Calculations on a Re atom occupying a Hf lattice site in monoclinic hafnium(IV) oxide (net spin 1 μB at charge -4 and 0 μB at charge -5) with HISS (remark: an unsure charge correction; the host also self-traps holes; such values missed their lab check) yield a PL band width W(0 K) for hole capture by the -5 state of 0.48 eV.